{"formula": "wurtzite LiBr", "sg": "P63mc", "observed": "LiBr (rocksalt, Fm-3m): bulk modulus = 23.8 GPa (293 K)", "xc": "PBEsol", "bulk modulus [GPa]": 21}
{"formula": "tetragonal BiMgK", "sg": "P4/nmm", "xc": "PET-OMAD-S (machine-learned potential)", "bulk modulus [GPa]": 20}